First-principles data

ordered In0.2Al0.8P0.4As0.6 (100) surface (Imm2, no. 44), 6.0-Å-thick slab by optB86b-vdW (remark: doubtful: it includes the strain energy of another functional's geometry) -> surface energy γ 0.96 J m⁻²
NdRbO2 (11-20) surface (R-3m, no. 166), 3.6-Å-thick slab by PBEsol+SOC -> surface energy γ 0.63 J m⁻²
Co2PtNi8 (C2/m), (001) surface, 5.4 Å film by r²SCAN -> surface energy γ 2.70 J m⁻²
GaAl2P2As (010) surface (Imm2, no. 44), 5.9-Å-thick slab by SevenNet-0+D3(BJ) (machine-learned potential) -> surface energy γ 1.00 J m⁻²